We ran r2SCAN+rVV10 on Sr3Ca3As4P2 (space group P-62m) and found that its cell volume per atom is 27.5 A^3/atom.
We ran HSE06 on Ca2Pd4SiGeSb2 (space group Amm2) and found that its cell volume per atom is 20.3 A^3/atom.
When Cu2CdGeS2Se2 (space group Fmm2) is calculated with PET-MAD-S 1.6 (machine-learned potential), the arithmetic mean of the Voigt and Reuss shear moduli is 23.99 GPa, the Young's modulus (Voigt–Reuss–Hill average) is 63.93 GPa, the Voigt-Reuss-Hill Poisson ratio ν_VRH is 0.333, the isotropic aggregate VP is 4.296 km/s, the S-wave velocity of the polycrystalline material is 2.151 km/s and the Debye temperature from elastic wave velocities is 258.8 K.
We ran r²SCAN on RbK2NaCl4 (space group P2/m) and found that its wavenumber of the lowest-lying optical phonon at the Brillouin zone centre (negative if imaginary) is 52.80 1/cm, its ⟨ε∞⟩ is 2.286 and its orientationally averaged refractive index in the long-wavelength limit is 1.512.
When AgCu2AsSe4 (space group Pmn2_1) (on the lattice of AgCu2AsS4) is calculated with HSE06, the calculated E_gap is 0.00 eV.
We ran r²SCAN on RbB2NbO6 (space group R-3) (on the lattice of KB2NbO6) and found that its mean distance to the closest neighbouring atom is 1.575 Å and its mean distance d_avg of the 6 nearest atoms from the Rb site is 2.897 Å.
When ScAgSe2 (space group P-42_1m) is calculated with PBEsol (remark: doubtful), the static k value is 26.4.
We ran PBEsol on CaCu2GaGe (space group I4mm) and found that its E_f is -0.37 eV/atom.
When MoSiGe (space group P3_212) (+0.75% biaxial strain in the (0001) plane) is calculated with PET-MAD-S 1.6 (machine-learned potential) (remark: without LO-TO splitting), the top zone-centre optical mode is 350 1/cm.
We ran HSE12s on Nb5Cr (space group Cmmm) and found that its wavenumber of the lowest-lying optical phonon at the Brillouin zone centre (negative if imaginary) is 123.6 1/cm.
When ordered Cd0.6Zn0.4Se0.4Te0.6 (space group R3m) (+0.75% biaxial strain in the (0001) plane) is calculated with HSE06, the calculated smallest valence-to-conduction band gap at the same k-point is 1.225 eV, the strain energy per atom is 0.921 meV per atom and the average in-plane normal stress (+ tensile, − compressive) is 0.646 GPa.
We ran PET-OMat-S (machine-learned potential) on CdIn4P4Se (space group R3m) and found that its cell volume per atom is 27.1 A^3/atom.